According to BEEF-vdW, a (100) film of Zr2PdNi2 (about 10 Å thick (on the ordered crystal's own axes), with Au for the outermost Ni) has an E_vac − E_F of 3.98 eV. At the hybrid DFT (HSE06) level, the (0 1 0) orthorhombic BaPtZn₃ surface in Cmc2₁ (6.0 Å thick) shows an E_vac − E_F of 2.66 eV. At the HSE12 level, the (1 1 1) cubic Sc₆Sn₂N surface in Fm3̄m (10.3 Å thick) shows an E_vac − E_F of 3.84 eV. At the DFT-PBEsol level, a (010) film of CaNiAl (approximately 8 Å thick, indexed in the ordered unit cell, with Co on the outermost Ni sites) shows an E_vac − E_F of 3.15 eV. According to DFT-PBEsol, the (101̄0) hexagonal TiPdIn surface in P6̄2m (17.6 Å thick) has an E_vac − E_F of 4.45 eV. According to DFT-PBEsol, a (110) film of Au₈Ag (slab thickness ca. 12 Å, Miller indices {100} in the underlying cubic lattice, Cu substitution at the outermost Au positions) has an E_vac − E_F of 4.36 eV. At the r²SCAN+rVV10 level, the (0 0 1) monoclinic FeSbSe surface in P2₁/c (11.3 Å thick) (remark: doubtful) shows an E_vac − E_F of 4.66 eV. At the HSEsol level, the (101̄0) trigonal CrFe₃Sb₄ surface in P3̄m1 (10.2 Å thick) (remark: doubtful) shows an E_vac − E_F of 4.69 eV. At the HSE12s level, the (1 0 0) tetragonal Nb₄VGe₃ surface in I4/mcm (10.0 Å thick) shows an E_vac − E_F of 4.23 eV. At the DFT-PBEsol level, the (10-10) surface of BaRh2In in R-3m (8.0 Å film) shows an E_vac − E_F of 3.41 eV. According to DFT (r2SCAN), a (110) film of Fe₂Ge (approximately 11 Å thick, with Co on the outermost Fe sites) has an E_vac − E_F of 4.64 eV. According to r²SCAN+SOC, the (1 0 0) tetragonal BaIrPtGa₂ surface in P4/nmm (10.9 Å thick) has an E_vac − E_F of 3.43 eV.